r²SCAN run on cuprokalininite (copper thiochromite), external pressure of 1.5 GPa finished: net magnetization = 0.73 μ_B/atom [observed: CuCr2S4 (spinel, Fd-3m) at ambient pressure: saturation moment per atom = 0.654 μB (4 K)]
HSE run on WVO4 (Cmmm), spins alternating (110) planes finished: net magnetization = 0.00 μ_B/atom
GGA-PBEsol run on CoFeMn (I4mm), uniaxial [110] strain of -3%, laterally clamped (remark: doubtful) finished: net magnetization = 0.29 μ_B/atom
PBE+U run on B7Gd5V2 (Cmmm) finished: net magnetization = 2.71 μ_B/atom
GGA-PBEsol run on sodium ferrite (R-3m), uniaxial strain ∥ [0001]: +1.6% finished: net magnetization = 0.25 μ_B/atom
GGA-PBEsol run on Co6FeMn (P4/mmm), (100) biaxial strain, ε = +1.2% (remark: doubtful) finished: net magnetization = 1.29 μ_B/atom
GGA-PBE run on CoFeMn2 (Pmmm), (001) biaxial strain, ε∥ = +1.5%, ε⊥ = 0 finished: net magnetization = 1.67 μ_B/atom
PBE+U run on AgCo2LiO4 (P6_3/mmc) finished: net magnetization = 0.00 μ_B/atom